Calculated properties

| compound | case | method | remark | net GPC (Ru, 100 °C) [atoms/nm²] |
|---|---|---|---|---|
| Ru(tmm)(CO)$_{3}$/purge/O$_{3}$/purge/H$_{2}$/purge sequence for thermal ALD of Ru on Ru(10$\bar{1}$5) | doses: 10 Pa for 2 s then 100 Pa for 10 s then 100 Pa for 10 s, with 5 s purges, tmm: trimethylenemethane | a mean-field microkinetic model on optB88-vdW//rev-vdW-DF2 (worse than guessing on published processes) | this model missed its lab check; every site acts as a step edge in the model; the precursor already loosens a ligand as it lands; the model has no sink for the precursor's carbon, so any that stays limits growth; no growth of Ru; that may be false, as this functional puts deposition too far uphill | 0.0053 |